- CuGaSi2O6 [R3, rhombohedral], neutral Cu-on-Si antisite (site 1 of 2), 40-site supercell: MS1 (remark: doubtful: the moment doesn't fit the electron count, so bands are partly filled on this k-mesh) M_tot per cell 2.433 μB, maximum site-projected spin moment 0.678 μB